When Ir2Cu2S3O3 (#8) is calculated with DFT-PBEsol (remark: doubtful: the cell and its end members may not have kept one structure), the mixing energy relative to IrCuO3 and IrCuS3 in the C2/m structure is 92.13 meV per atom.